At the HISS level, YCu4Zn2 (space group I4/mmm, tetragonal) shows a computed electronic band gap of 0.00 eV.
At the HSE06 level, MgHgZn2SeS3 (space group Cm, monoclinic) shows an arithmetic mean of the Voigt and Reuss shear moduli of 23.68 GPa, an isotropic Young's modulus in the Voigt–Reuss–Hill (VRH) scheme of 63.06 GPa, an energy of mixing ΔE_mix (reference states: MgHgZn2Se4 and MgHgZn2S4, both in space group Cm) of -6.936 meV/atom, a Poisson's ratio (Voigt–Reuss–Hill average) of 0.332, a longitudinal wave velocity of the polycrystalline aggregate of 4.420 km/s and a speed of sound (shear waves, polycrystal) of 2.217 km/s.